Simulation summary

Compound & Space group & Case & Method & Remark & Y 3d core-level binding energy shift relative to substitutional Y on the Hf site in charge state -1 [eV] \\
\hline
ordered Hf$_{0.5}$Zr$_{0.5}$O$_2$ & Pc, monoclinic & La$_{\mathrm{Zr}}$-Y$_{\mathrm{Zr}}$ pair, polar orthorhombic phase, Hf and Zr in alternate (001) planes, charge 0, atom: Y with 8 O at 2.11 to 3.06 Å, part of the defect & PBEsol ΔSCF on r²SCAN geometries & such values missed their lab check, which had only other elements & 0.24 \\